GGA-PBEsol run on FeNiB2 (iron nickel boride) [Amm2, #38], (110)-oriented surface, 4.1 Å thick finished: near-Fermi-level density of states (DOS, window half-width ≈ 0.2 eV) = 0.653 states/eV per atom, spin polarisation near the Fermi level = -35.08 %, largest atomic spin magnetic moment = 1.133 Bohr magnetons